[scalar-relativistic PBE0] free pair of neutral aluminum and rhenium atoms, lowest electronic state found, relative to the separate atoms (remark: not checked against measurements; lacks spin-orbit coupling, which matters here): interaction potential at an internuclear distance of 0.9 Å = 178.4 eV, interaction potential at an internuclear distance of 1 Å = 113.7 eV, interaction potential at an internuclear distance of 1.1 Å = 72.90 eV, interaction potential at an internuclear distance of 1.2 Å = 47.11 eV, interaction potential at an internuclear distance of 1.3 Å = 30.88 eV, interaction potential at an internuclear distance of 1.4 Å = 19.99 eV
[scalar-relativistic r²SCAN] free pair of neutral arsenic and gold atoms, lowest electronic state found, relative to the separate atoms (remark: not checked against measurements): interaction potential at an internuclear distance of 0.35 Å = 8958.3 eV, interaction potential at an internuclear distance of 0.4 Å = 6155.5 eV, interaction potential at an internuclear distance of 0.45 Å = 4347.5 eV, interaction potential at an internuclear distance of 0.5 Å = 3105.1 eV, interaction potential at an internuclear distance of 0.6 Å = 1629.4 eV, interaction potential at an internuclear distance of 0.7 Å = 918.6 eV
[scalar-relativistic LDA] free pair of neutral zirconium and lead atoms, lowest electronic state found, relative to the separate atoms (remark: not checked against measurements; lacks spin-orbit coupling, which matters here): interaction potential at an internuclear distance of 1.8 Å = 9.067 eV, interaction potential at an internuclear distance of 2 Å = 1.994 eV, interaction potential at an internuclear distance of 2.2 Å = -1.367 eV, interaction potential at an internuclear distance of 2.4 Å = -2.758 eV, interaction potential at an internuclear distance of 2.6 Å = -3.128 eV
[scalar-relativistic ωB97M-V] free pair of neutral cadmium and lutetium atoms, lowest electronic state found, relative to the separate atoms (remark: not checked against measurements): interaction potential at an internuclear distance of 0.9 Å = 398.6 eV, interaction potential at an internuclear distance of 1 Å = 247.3 eV, interaction potential at an internuclear distance of 1.1 Å = 158.4 eV, interaction potential at an internuclear distance of 1.2 Å = 103.9 eV, interaction potential at an internuclear distance of 1.3 Å = 69.06 eV, interaction potential at an internuclear distance of 1.4 Å = 46.47 eV
[scalar-relativistic Hartree-Fock] system of two uncharged N atoms in free space, lowest electronic state found, relative to the separate atoms (remark: not checked against measurements): interaction potential at an internuclear distance of 0.25 Å = 763.6 eV, interaction potential at an internuclear distance of 0.3 Å = 521.7 eV, interaction potential at an internuclear distance of 0.35 Å = 377.1 eV, interaction potential at an internuclear distance of 0.4 Å = 278.2 eV, interaction potential at an internuclear distance of 0.45 Å = 201.5 eV, interaction potential at an internuclear distance of 0.5 Å = 142.5 eV
[scalar-relativistic CCSD(T)] free pair of neutral iodine and thallium atoms, lowest electronic state found, relative to the separate atoms (remark: not checked against measurements): interaction potential at an internuclear distance of 1 Å = 377.6 eV, interaction potential at an internuclear distance of 1.1 Å = 241.9 eV
[scalar-relativistic MP2] free pair of neutral argon and indium atoms, lowest electronic state found, relative to the separate atoms (remark: not checked against measurements): interaction potential at an internuclear distance of 0.3 Å = 6178.8 eV, interaction potential at an internuclear distance of 0.35 Å = 4201.7 eV, interaction potential at an internuclear distance of 0.4 Å = 2945.4 eV, interaction potential at an internuclear distance of 0.45 Å = 2136.5 eV, interaction potential at an internuclear distance of 0.5 Å = 1592.9 eV, interaction potential at an internuclear distance of 0.6 Å = 941.5 eV
[scalar-relativistic LDA] free pair of neutral yttrium and hafnium atoms, lowest electronic state found, relative to the separate atoms (remark: not checked against measurements): interaction potential at an internuclear distance of 0.8 Å = 569.2 eV, interaction potential at an internuclear distance of 0.9 Å = 348.2 eV, interaction potential at an internuclear distance of 1 Å = 216.2 eV
[scalar-relativistic Hartree-Fock] free pair of neutral selenium and tungsten atoms, lowest electronic state found, relative to the separate atoms (remark: not checked against measurements): interaction potential at an internuclear distance of 0.8 Å = 511.8 eV, interaction potential at an internuclear distance of 0.9 Å = 317.2 eV
[scalar-relativistic LDA] free pair of neutral nickel and xenon atoms, lowest electronic state found, relative to the separate atoms (remark: not checked against measurements): interaction potential at an internuclear distance of 1.3 Å = 36.50 eV, interaction potential at an internuclear distance of 1.4 Å = 22.55 eV, interaction potential at an internuclear distance of 1.5 Å = 13.58 eV, interaction potential at an internuclear distance of 1.6 Å = 7.801 eV, interaction potential at an internuclear distance of 1.8 Å = 1.836 eV, interaction potential at an internuclear distance of 2 Å = -0.291 eV
[scalar-relativistic Hartree-Fock] free pair of neutral nitrogen and antimony atoms, lowest electronic state found, relative to the separate atoms (remark: not checked against measurements): interaction potential at an internuclear distance of 1 Å = 67.86 eV, interaction potential at an internuclear distance of 1.1 Å = 43.33 eV, interaction potential at an internuclear distance of 1.2 Å = 26.36 eV, interaction potential at an internuclear distance of 1.3 Å = 15.40 eV, interaction potential at an internuclear distance of 1.4 Å = 8.621 eV, interaction potential at an internuclear distance of 1.5 Å = 4.594 eV
[scalar-relativistic PBE0] free pair of neutral carbon and indium atoms, lowest electronic state found, relative to the separate atoms (remark: not checked against measurements): interaction potential at an internuclear distance of 0.15 Å = 9676.9 eV, interaction potential at an internuclear distance of 0.2 Å = 5676.6 eV, interaction potential at an internuclear distance of 0.25 Å = 3553.2 eV, interaction potential at an internuclear distance of 0.3 Å = 2327.6 eV, interaction potential at an internuclear distance of 0.35 Å = 1596.2 eV, interaction potential at an internuclear distance of 0.4 Å = 1142.1 eV
[scalar-relativistic MP2] free pair of neutral neon and sodium atoms, lowest electronic state found, relative to the separate atoms (remark: not checked against measurements): interaction potential at an internuclear distance of 0.1 Å = 8369.2 eV, interaction potential at an internuclear distance of 0.125 Å = 5875.7 eV, interaction potential at an internuclear distance of 0.15 Å = 4343.3 eV, interaction potential at an internuclear distance of 0.2 Å = 2630.4 eV, interaction potential at an internuclear distance of 0.25 Å = 1712.7 eV, interaction potential at an internuclear distance of 0.3 Å = 1148.7 eV
[scalar-relativistic LDA] an isolated pair of neutral Se and Lu atoms, lowest electronic state found, relative to the separate atoms (remark: not checked against measurements): interaction potential at an internuclear distance of 0.35 Å = 8328.9 eV, interaction potential at an internuclear distance of 0.4 Å = 5636.3 eV, interaction potential at an internuclear distance of 0.45 Å = 3953.8 eV, interaction potential at an internuclear distance of 0.5 Å = 2844.4 eV, interaction potential at an internuclear distance of 0.6 Å = 1510.9 eV, interaction potential at an internuclear distance of 0.7 Å = 830.0 eV
[scalar-relativistic MP2] free pair of neutral helium and bromine atoms, lowest electronic state found, relative to the separate atoms (remark: not checked against measurements): interaction potential at an internuclear distance of 0.07 Å = 8451.6 eV, interaction potential at an internuclear distance of 0.1 Å = 4951.7 eV, interaction potential at an internuclear distance of 0.125 Å = 3448.1 eV, interaction potential at an internuclear distance of 0.15 Å = 2504.5 eV, interaction potential at an internuclear distance of 0.2 Å = 1431.7 eV, interaction potential at an internuclear distance of 0.25 Å = 890.1 eV
[scalar-relativistic PBE0] free pair of neutral carbon and arsenic atoms, lowest electronic state found, relative to the separate atoms (remark: not checked against measurements): interaction potential at an internuclear distance of 0.4 Å = 813.6 eV, interaction potential at an internuclear distance of 0.45 Å = 577.8 eV, interaction potential at an internuclear distance of 0.5 Å = 418.8 eV, interaction potential at an internuclear distance of 0.6 Å = 233.9 eV, interaction potential at an internuclear distance of 0.7 Å = 139.6 eV, interaction potential at an internuclear distance of 0.8 Å = 86.11 eV
[scalar-relativistic LDA] an isolated pair of neutral Mn and Sb atoms, lowest electronic state found, relative to the separate atoms (remark: not checked against measurements): interaction potential at an internuclear distance of 0.7 Å = 618.7 eV, interaction potential at an internuclear distance of 0.8 Å = 381.4 eV, interaction potential at an internuclear distance of 0.9 Å = 245.8 eV, interaction potential at an internuclear distance of 1 Å = 159.8 eV, interaction potential at an internuclear distance of 1.1 Å = 103.3 eV, interaction potential at an internuclear distance of 1.2 Å = 65.93 eV
[scalar-relativistic LDA] an isolated pair of neutral Cd and Cs atoms, lowest electronic state found, relative to the separate atoms (remark: not checked against measurements): interaction potential at an internuclear distance of 0.35 Å = 9526.1 eV, interaction potential at an internuclear distance of 0.4 Å = 6650.7 eV, interaction potential at an internuclear distance of 0.45 Å = 4808.2 eV, interaction potential at an internuclear distance of 0.5 Å = 3552.7 eV, interaction potential at an internuclear distance of 0.6 Å = 1996.8 eV, interaction potential at an internuclear distance of 0.7 Å = 1169.3 eV
[scalar-relativistic MP2] an isolated pair of neutral Zr and Rh atoms, lowest electronic state found, relative to the separate atoms (remark: not checked against measurements): interaction potential at an internuclear distance of 0.45 Å = 3614.1 eV, interaction potential at an internuclear distance of 0.5 Å = 2610.3 eV, interaction potential at an internuclear distance of 0.6 Å = 1475.7 eV, interaction potential at an internuclear distance of 0.7 Å = 880.4 eV, interaction potential at an internuclear distance of 0.8 Å = 523.3 eV, interaction potential at an internuclear distance of 0.9 Å = 306.6 eV
[scalar-relativistic Hartree-Fock] free pair of neutral argon and arsenic atoms, lowest electronic state found, relative to the separate atoms (remark: not checked against measurements): interaction potential at an internuclear distance of 1.8 Å = 6.761 eV, interaction potential at an internuclear distance of 2 Å = 4.354 eV, interaction potential at an internuclear distance of 2.2 Å = 3.241 eV, interaction potential at an internuclear distance of 2.4 Å = 1.933 eV, interaction potential at an internuclear distance of 2.6 Å = 1.135 eV, interaction potential at an internuclear distance of 2.8 Å = 0.660 eV
[scalar-relativistic r²SCAN] free pair of neutral cobalt and hafnium atoms, lowest electronic state found, relative to the separate atoms (remark: not checked against measurements; r2SCAN's free Co atom has a configuration that isn't the lowest in CCSD(T); lacks spin-orbit coupling, which matters here): interaction potential at an internuclear distance of 1.6 Å = 0.335 eV, interaction potential at an internuclear distance of 1.8 Å = -2.523 eV, interaction potential at an internuclear distance of 2 Å = -2.868 eV
[scalar-relativistic CCSD(T)] an isolated pair of neutral As and Nb atoms, lowest electronic state found, relative to the separate atoms (remark: not checked against measurements): interaction potential at an internuclear distance of 1.5 Å = 16.86 eV, interaction potential at an internuclear distance of 1.6 Å = 9.440 eV, interaction potential at an internuclear distance of 1.8 Å = 0.974 eV, interaction potential at an internuclear distance of 2 Å = -2.386 eV, interaction potential at an internuclear distance of 2.2 Å = -3.296 eV
[scalar-relativistic PBE0] free pair of neutral oxygen and barium atoms, lowest electronic state found, relative to the separate atoms (remark: not checked against measurements): interaction potential at an internuclear distance of 0.5 Å = 868.0 eV, interaction potential at an internuclear distance of 0.6 Å = 496.2 eV, interaction potential at an internuclear distance of 0.7 Å = 302.9 eV, interaction potential at an internuclear distance of 0.8 Å = 188.2 eV, interaction potential at an internuclear distance of 0.9 Å = 113.2 eV, interaction potential at an internuclear distance of 1 Å = 65.55 eV
[scalar-relativistic ωB97M-V] free pair of neutral magnesium and iridium atoms, lowest electronic state found, relative to the separate atoms (remark: not checked against measurements; lacks spin-orbit coupling, which matters here): interaction potential at an internuclear distance of 1.5 Å = 11.78 eV, interaction potential at an internuclear distance of 1.6 Å = 7.399 eV, interaction potential at an internuclear distance of 1.8 Å = 2.115 eV, interaction potential at an internuclear distance of 2 Å = -0.099 eV, interaction potential at an internuclear distance of 2.2 Å = -0.841 eV
[scalar-relativistic r²SCAN] an isolated pair of neutral Ru and Pt atoms, lowest electronic state found, relative to the separate atoms (remark: not checked against measurements): interaction potential at an internuclear distance of 0.9 Å = 413.5 eV, interaction potential at an internuclear distance of 1 Å = 248.5 eV
[scalar-relativistic CCSD(T)] free pair of neutral magnesium and rhenium atoms, lowest electronic state found, relative to the separate atoms (remark: not checked against measurements; lacks spin-orbit coupling, which matters here; less sure, as one determinant describes the pair poorly): interaction potential at an internuclear distance of 2.4 Å = 0.852 eV, interaction potential at an internuclear distance of 2.6 Å = 0.365 eV
[scalar-relativistic r²SCAN] an isolated pair of neutral Ba and Pt atoms, lowest electronic state found, relative to the separate atoms (remark: not checked against measurements; lacks spin-orbit coupling, which matters here): interaction potential at an internuclear distance of 2 Å = -2.684 eV, interaction potential at an internuclear distance of 2.2 Å = -4.718 eV
[scalar-relativistic r²SCAN] free pair of neutral tin and gold atoms, lowest electronic state found, relative to the separate atoms (remark: not checked against measurements): interaction potential at an internuclear distance of 1.5 Å = 35.16 eV, interaction potential at an internuclear distance of 1.6 Å = 21.39 eV, interaction potential at an internuclear distance of 1.8 Å = 6.544 eV, interaction potential at an internuclear distance of 2 Å = 0.318 eV, interaction potential at an internuclear distance of 2.2 Å = -2.121 eV, interaction potential at an internuclear distance of 2.4 Å = -2.889 eV
[scalar-relativistic r²SCAN] free pair of neutral carbon and scandium atoms, lowest electronic state found, relative to the separate atoms (remark: not checked against measurements): interaction potential at an internuclear distance of 1.4 Å = -1.285 eV, interaction potential at an internuclear distance of 1.5 Å = -2.581 eV
[scalar-relativistic Hartree-Fock] free pair of neutral phosphorus and bromine atoms, lowest electronic state found, relative to the separate atoms (remark: not checked against measurements): interaction potential at an internuclear distance of 0.5 Å = 1076.4 eV, interaction potential at an internuclear distance of 0.6 Å = 602.4 eV, interaction potential at an internuclear distance of 0.7 Å = 357.6 eV, interaction potential at an internuclear distance of 0.8 Å = 227.6 eV, interaction potential at an internuclear distance of 0.9 Å = 151.7 eV, interaction potential at an internuclear distance of 1 Å = 102.9 eV
[scalar-relativistic PBE0] free pair of neutral selenium and tin atoms, lowest electronic state found, relative to the separate atoms (remark: not checked against measurements): interaction potential at an internuclear distance of 1.3 Å = 50.43 eV, interaction potential at an internuclear distance of 1.4 Å = 32.08 eV, interaction potential at an internuclear distance of 1.5 Å = 19.63 eV, interaction potential at an internuclear distance of 1.6 Å = 11.09 eV, interaction potential at an internuclear distance of 1.8 Å = 1.322 eV, interaction potential at an internuclear distance of 2 Å = -2.909 eV
[scalar-relativistic Hartree-Fock] free pair of neutral iron and cobalt atoms, lowest electronic state found, relative to the separate atoms (remark: not checked against measurements): interaction potential at an internuclear distance of 0.25 Å = 7592.0 eV, interaction potential at an internuclear distance of 0.3 Å = 4896.4 eV, interaction potential at an internuclear distance of 0.35 Å = 3332.5 eV, interaction potential at an internuclear distance of 0.4 Å = 2365.5 eV, interaction potential at an internuclear distance of 0.45 Å = 1631.1 eV, interaction potential at an internuclear distance of 0.5 Å = 1133.2 eV